## zinc-blende GeSi [F-43m], Cr on Ge's site, ordered model, neutral, 2 unpaired electrons
DFT-HSE06 results
remark: from a small supercell, whose images affect the defect strongly
radial distance R of the 4 nearest Si atoms from Cr: 2.44 Å
stretching force constant between chromium and each of its 4 nearest silicon atoms: 6.6 eV/Å²

## Si-I, Cr_i, charge +1, 5 unpaired electrons
DFT-HSE06 results
radial distance R of the 4 nearest Si atoms from Cr: 2.47 Å
stretching force constant between chromium and each of its 4 nearest silicon atoms: 4.9 eV/Å²
5th to 10th shortest Cr–Si interatomic distance: 2.74 Å
Cr–Si stretching force constant for the 5th to 10th nearest Si atoms: 1.5 eV/Å²